paraelectric LiNbO3 (space group R-3c), at p = 20 GPa | HSE06@PBE | computed smallest valence-to-conduction band gap at the same k-point 4.766 eV; vs lab value: LiNbO3 (R3c) at ambient pressure: smallest direct gap = 3.9 eV (single crystal, 298 K, direct transition)
trigonal ordered ZnSe0.5Te0.5 (space group P3m1) | DFT-LDA | computed smallest valence-to-conduction band gap at the same k-point 0.350 eV; vs lab value: ZnSe0.5Te0.5 (alloy, F-43m): band gap = 2.12 eV
K2Te (space group Fm-3m), at 1 GPa | DFT (PBE) | computed smallest valence-to-conduction band gap at the same k-point 2.401 eV
ordered W0.5Mo0.5S2, free-standing 2D crystal | PBE0@PBE | computed smallest valence-to-conduction band gap at the same k-point 2.989 eV
alpha-LiGaO2, under uniaxial strain of -1.2% in the [11-20] direction | PBE0@PBE | computed smallest valence-to-conduction band gap at the same k-point 6.735 eV; vs lab value: unstrained LiGaO2 (orthorhombic, Pna21): band gap = 5.6 eV
cubic Ca2AgO6I (space group Fm-3m) | HSE06 hybrid DFT | computed smallest valence-to-conduction band gap at the same k-point 0.409 eV
cubic Mg2SiO4 (space group Fd-3m), under biaxial strain of -3% in the (001) plane | HSE06+D3(BJ) | computed smallest valence-to-conduction band gap at the same k-point 7.146 eV; vs lab value: unstrained Mg2SiO4 (forsterite, Pnma): band gap = 8.8 eV (298 K, approximate value)
orthorhombic In2Ga3P2As3 (space group Imm2), [001] axis strained by -4.5%, remaining dimensions unchanged | r2SCAN meta-GGA | computed smallest valence-to-conduction band gap at the same k-point 1.052 eV